Simulation summary

optB88-vdW//rev-vdW-DF2 gives scission of surface-bound CHNH into surface-bound CH and NH on Ir(111) (remark: not checked against measurements) a reaction energy E_rxn, non-interacting separate adsorbates of -0.53 eV. rev-vdW-DF2 gives Al(C2H5)2Cp adsorbed on Al-terminated γ-TiAl(110) (remark: this method missed its lab check; some starts fell apart, so it may be short-lived) a formation energy (against Al(C2H5)2Cp(g)) of -1.20 eV and a ΔEf (vs. Al(s), CH4(g), H2(g)) of 7.43 eV. ωB97M-V//ωB97X-D3(BJ) predicts that gaseous CoCl(CO) (name: carbonylchlorocobalt) (remark: not checked against measurements) has a vertical ionization potential of 9.24 eV and an ionization energy (adiabatic) of 8.76 eV. r2SCAN+rVV10 predicts that an unsupported (10-10) nanosheet of 2 cation layers taken from the wurtzite polymorph of GaN (P6_3mc) (no adsorbates) (remark: not checked against measurements; the film left that phase as it relaxed, and what it became depends on the search) has a surface excess energy per unit area relative to the parent crystal, averaged over both sides of 1.863 J m⁻², an energy referenced to the bulk hexagonal wurtzite (P63mc) crystal of 960.5 meV per cation and a magnitude of the vacuum potential step across the slab of 0.00 eV. harmonic transition-state theory on RPBE//rev-vdW-DF2 predicts that the reaction CH3CCH* → CH3CC* + H* on Si-terminated CoSi2(111) (remark: a much lower path may exist) has a 200 °C forward rate constant, log10(k/s⁻¹) of -2.5, a 300 °C forward rate constant, log10(k/s⁻¹) of 0.3, a 400 °C forward rate constant, log10(k/s⁻¹) of 2.3, a log10 of the reverse reaction rate per site in s⁻¹ at unit coverages and 300 °C of 5.5 and a log10 of the reactive sticking coefficient at 300 °C of -5.0. DFT-r2SCAN predicts that an additional tungsten atom in the amorphous Zr41Si11N48 matrix (seeded in the largest open-volume sites and relaxed, site-averaged) (remark: this method missed its lab check; a learned potential made the glass; single hops understate the barrier to diffusion) has a minimum single-hop barrier of 1.44 eV and a transition-state solution energy for the easiest hop, relative to bulk tungsten of 3.19 eV. HSE06 ΔSCF on r2SCAN geometries predicts that a Zn atom (neighbours O at 1.91, 2.03 and 2.13 Å; H at 1.63 Å; nearest metal Zn at 2.93 Å; 1.63 Å from the defect) at interstitial H (charge -1; as H on metal; nearest metals Zn at 1.6 Å, Zn at 2.0 Å, Zn at 2.5 Å, Zn at 2.7 Å and Zn at 3.1 Å) in amorphous In-Ga-Zn oxide (In:Ga:Zn = 1:1:4) (remark: not checked against measurements; a learned potential made the glass; usually not the lowest form at this charge; without the cell's charged background, about 0.2 eV higher per unit of positive charge) has a Zn 2p core-level shift (CLS) from the mean Zn binding energy in the pristine film of 0.02 eV. scalar-relativistic Hartree-Fock gives the Nb + Bi system (two neutral atoms in free space) (lowest state found, E(AB) − E(A) − E(B)) (remark: not checked against measurements) an E_int at R = 0.4 Å of 7812.1 eV, an E_int at R = 0.45 Å of 5468.3 eV, an E_int at R = 0.5 Å of 3930.6 eV, an E_int at R = 0.6 Å of 2184.8 eV, an E_int at R = 0.7 Å of 1285.7 eV and an E_int at R = 0.8 Å of 772.2 eV. DFT (LDA) gives polar orthorhombic Hf0.5Zr0.5O2 (space group Pca2_1) with 3.12% of the cations replaced by Ga and 3.12% by Ta (zero stress, one Hf15Zr15GaTaO64 special quasirandom structure (SQS)) (remark: not checked against measurements) a cell length a of 5.195 Å, a b lattice parameter of 4.985 Å and a c lattice parameter of 5.006 Å. transition-state theory on rev-vdW-DF2//r2SCAN+rVV10 (no better than guessing on published processes) gives the initial uptake of bis(cyclopentadienyl)ruthenium after the inhibitor butanethiol (100 Pa; a layer with a one-molecule gap in each cell wherever it stays) on bare Cu(111) vs. methylated a-SiO2 as a SiOCH model (2.8 nm⁻² Si-CH3, 1.4 nm⁻² OH) (at 10 Pa precursor) (remark: this method missed its lab check on sticking probabilities; first steps on ideal surfaces, not a film's selectivity; one patch of a glass that a learned potential made; the slab may have a lower form; this approach missed its lab check on selectivity; uptake on Cu(111) is rough; uptake on SiOCH may be too low) an orders of magnitude by which uptake on Cu(111) is faster than on SiOCH at 150 °C of -6.4 and an orders of magnitude by which uptake on Cu(111) is faster than on SiOCH at 250 °C of -6.0. optB88-vdW//rev-vdW-DF2 predicts that the reaction Ru(dmpd)2* + H* → Ru(dmpd)* + Hdmpd* on Ru(10-15) (Hdmpd: 2,4-dimethyl-1,3-pentadiene, dmpd: 2,4-dimethylpentadienyl) (remark: this method puts whole depositions too far uphill) has a reaction energy E_rxn, non-interacting separate adsorbates of -1.90 eV. rev-vdW-DF2 gives the band of the bend of OH bonded to Si (the highest in wavenumber of 3 such; one mode per cell) at the reacting site before the step O-H* + Si(nPr)(OMe)3 → O-Si(nPr)(OMe)2* + MeOH on amorphous SiO2 with 4.1 OH/nm² (supercell cross-section 1.5 nm²) (remark: not checked against measurements; one small patch, and a learned potential made the glass) an IR band intensity per simulation cell (electric field along the surface normal) of 9.9 km/mol.